Computed values

At the PET-OMAD-S (machine-learned potential) level, Bi2Ir2O7 (Fd-3m) shows a cell volume per atom of 12.4 Å³/atom.